Simulation summary

With Stillinger-Weber (force field), we obtain for HgS$_4$Se$_2$Zn$_5$ (#8) a Hill shear modulus of 29.75 GPa, a Young's modulus E in the Hill approximation of 79.23 GPa, a max. Γ phonon freq. (computed cell) of 444.9 cm^-1 and a mixing enthalpy with respect to Cm Hg$_3$S$_2$Se and Cm Zn$_3$S$_2$Se of 3.366 meV per atom.